{"compound": "Cu3Sc3SeS5", "space_group": "P31m", "system": "on the lattice of Cu3Al3SeS5", "method": "r2SCAN", "calculated electronic band gap [eV]": 0.41}
{"compound": "tetragonal PbTiO3", "system": "+2% biaxial strain in the (110) plane", "method": "HSE06", "calculated electronic band gap [eV]": 3.08}
{"compound": "Mg2Ge2PBiAs2", "space_group": "C2", "method": "HSE06", "calculated electronic band gap [eV]": 1.07}
{"compound": "InFeF6", "space_group": "P-1", "system": "-0.5% uniaxial strain along [11-20]", "method": "HSE06", "calculated electronic band gap [eV]": 5.11}
{"compound": "MgCdAg2", "space_group": "Fm-3m", "method": "N12-SX", "calculated electronic band gap [eV]": 0.00}
{"compound": "B3GaP4", "space_group": "P3m1", "method": "HSE06", "remark": "doubtful", "calculated electronic band gap [eV]": 0.39}
{"compound": "NiIr3Co4", "space_group": "C222", "method": "HSE06", "remark": "doubtful: the cell isn't fully relaxed", "calculated electronic band gap [eV]": 0.00}
{"compound": "Ta3Mn2Fe", "space_group": "P4/mmm", "method": "LDA", "calculated electronic band gap [eV]": 0.00}
{"compound": "PbZnSSe", "space_group": "P63mc", "method": "HSE06", "calculated electronic band gap [eV]": 1.20}
{"compound": "Ba2CaSe3", "space_group": "P-3m1", "method": "DD-RSH-CAM", "calculated electronic band gap [eV]": 3.22}
{"compound": "GaCl", "space_group": "C2/m", "method": "B3LYP", "calculated electronic band gap [eV]": 1.68}
{"compound": "ScAlO3", "space_group": "Pm-3m", "method": "HSE06", "calculated electronic band gap [eV]": 2.85}